DFT results

Within r2SCAN meta-GGA, an O atom (bonded to 1 In, 1 Ga and 1 Zn; 2.56 Å from the defect) at an O vacancy (charge +2; the missing O was bonded to 2 Ga and 1 Zn; nearest metals Ga at 2.3 Å, Zn at 2.4 Å, Ga at 2.4 Å, Ga at 3.1 Å and In at 3.5 Å) in amorphous InGaZnO4 (remark: not checked against measurements; a learned potential made the glass; without the cell's charged background, about 0.2 eV higher per unit of positive charge; with the core hole its sign may differ) is found to have an O 1s binding energy shift in the initial-state approximation, relative to the O mean in the pristine film of 0.24 eV and an O 1s binding energy shift in the initial-state approximation, relative to the same atom without the defect of 0.38 eV.
Within rev-vdW-DF2//r2SCAN+rVV10, the reaction SiMe3(NMe2) → SiMe3* + NMe2* (with further changes of bonds; SiMe3(NMe2) = (dimethylamino)trimethylsilane) on OH-terminated monoclinic HfO2(-111) (2.3 terminal and 2.3 bridging OH nm⁻²) (1.31 nm² cell) (remark: not checked against measurements; other bonds change too) is found to have a ΔE_r for forming the adsorbed products from the non-interacting reactants of -2.23 eV.